Simulation summary

crystal & symmetry & functional & remark & result \\
\hline
cubic FrOs2O6 & Fd-3m, #227 & r2SCAN & without LO-TO splitting & highest optical phonon frequency at Γ 693 cm-1 \\
Ag2GeS3 & Imm2 & r2SCAN & - & average phonon frequency 176 cm-1; Debye temperature from the first moment of the phonon density of states 337 K; width of the largest phonon bandgap 52 cm-1; vibrational energy at 0 K 32.7 meV per atom; constant-volume specific heat capacity at 298 K 0.359 J/(g K) \\